First-principles data

Crystal, System, Method, Remark, Result
formation of NH₂* and H* from NH₃* on the Ru(0001) slab with Cp preadsorbed at a surface density of 1.9 nm⁻², surface cell area 1.59 nm², harmonic transition-state theory on r²SCAN+rVV10//rev-vdW-DF2, the same calculation in rev-vdW-DF2 missed its lab check on clean surfaces' barriers; any barrier to entering the layer is left out, log10 of the unblocked reaction probability per gas-surface encounter at 300 °C (no blocking by the layer) -3.3
reaction Ir(MeCp)(chd)* → Ir(cyclo[C(CH2)CHCHCHCH])(chd)* + H* on Ir(111) precovered with 1.2 (MeCp) per nm², "1.61 nm² cell, chd: 1,3-cyclohexadiene", harmonic transition-state theory on RPBE//rev-vdW-DF2, "any barrier to entering the layer is left out; may be too fast, as any rise to the separated fragments isn't counted", log10 of the unblocked reaction probability per gas-surface encounter at 300 °C (no blocking by the layer) -17.9
the reaction H2* → 2 H* on Si-terminated tetragonal MoSi2(112) precovered with 16.9 Si per nm², 1.24 nm² cell, harmonic transition-state theory on rev-vdW-DF2, this method missed its lab check on clean surfaces' barriers; the layer has a lower arrangement that the search missed; the surface itself rearranges; counts from the reactant's rearranged layer, base-10 logarithm of the reactive sticking coefficient at 300 °C -7.5
the reaction Cu(hfac)2* → Cu(CF3C(O)CC(CF3)O)(hfac)* + H* on Al-terminated θ-CuAl2(001) precovered with 3.8 C2H5 per nm², "1.83 nm² cell, hfac: hexafluoroacetylacetonate", harmonic transition-state theory on RPBE//rev-vdW-DF2, "the barrier may be too high, as the path starts above the reactants' lowest state; the layer rearranges into a higher form than its reference, and a lower one may exist; may be too fast, as any rise to the separated fragments isn't counted", log10 of the unblocked reaction probability per gas-surface encounter at 300 °C (no blocking by the layer) -34.5
the reaction Rh(acac)(cod)* → Rh(cyclo[CH2CH2CHCHCH2CHCHCH])(acac)* + H* on Rh(111) precovered with 1.3 acac per nm², "1.57 nm² cell, acac: acetylacetonate, cod: 1,5-cyclooctadiene", harmonic transition-state theory on optB88-vdW//rev-vdW-DF2, "the same calculation in rev-vdW-DF2 missed its lab check on clean surfaces' barriers; any barrier to entering the layer is left out; may be too fast, as any rise to the separated fragments isn't counted", log10 of the unblocked reaction probability per gas-surface encounter at 300 °C (no blocking by the layer) 0.0
the reaction Mo((CH3)3CN)2(N(CH3)2)2* → Mo(CH3C(CH2)(CH3)N)((CH3)3CN)(N(CH3)2)2* + H* on Mo(110) precovered with 9.1 O per nm², 1.75 nm² cell, harmonic transition-state theory on RPBE//rev-vdW-DF2, "may be too fast, as any rise to the separated fragments isn't counted", log10 of the unblocked reaction probability per gas-surface encounter at 300 °C (no blocking by the layer) -41.9
reaction HI* → H* + I* on Al/Ni-terminated NiAl(110) precovered with 10.7 O per nm², surface cell area 0.94 nm², harmonic transition-state theory on rev-vdW-DF2, this method missed its lab check on clean surfaces' barriers; the surface itself rearranges; any barrier to entering the layer is left out; the saddle is mainly another motion than the bond's breaking, log10 of the unblocked reaction probability per gas-surface encounter at 300 °C (no blocking by the layer) -0.4
elementary reaction Si₃H₈* → SiH₃SiHSiH₃* + H* on the Si-terminated (111) surface of C54-phase TiSi₂ at a preadsorbed Cl coverage of 10.3 nm⁻², surface cell area 1.36 nm², harmonic transition-state theory on RPBE//rev-vdW-DF2, "the layer has a lower arrangement that the search missed; the surface itself rearranges; counts from the reactant's rearranged layer; the top may be too high, as its layer is in a higher form than the reactant's; may include a further rebuilding of the surface", log10 of the unblocked reaction probability per gas-surface encounter at 300 °C (no blocking by the layer) -32.4